Calculated properties

BaPtZn in P63/mmc, -1% uniaxial strain along [11-20] by hybrid DFT (HSE06) (remark: without LO-TO splitting) -> highest optical phonon frequency at Γ 167 cm-1